At the DFT (PBEsol) level, polar Pca2₁ Hf0.25Zr0.75O2 containing Ba on 3.12% of cation sites together with compensating O-site vacancies on 1.56% of O sites (unstressed, one Zr24Hf7BaO63 special quasi-random structure, single-domain, long axis labelled 1, positive 3 along the polarization relative to the fluorite parent phase) (remark: not checked against measurements) shows an elastic constant C11 of 350 GPa, an elastic constant C22 of 344 GPa, an elastic constant C33 of 346 GPa, an elastic constant C23 of 115 GPa, an elastic constant C13 of 107 GPa and an elastic constant C12 of 134 GPa. According to DFT (PBEsol), polar Pca2₁ HfO2 with cation-site fractions of 6.25% Sr and 12.5% Ta (unstressed, one Hf26Ta4Sr2O64 special quasi-random structure, single-domain, long axis labelled 1, positive 3 along the polarization relative to the fluorite parent phase) (remark: not checked against measurements) has an elastic constant C11 of 332 GPa, an elastic constant C22 of 371 GPa, an elastic constant C33 of 378 GPa, an elastic constant C23 of 130 GPa, an elastic constant C13 of 110 GPa and an elastic constant C12 of 133 GPa.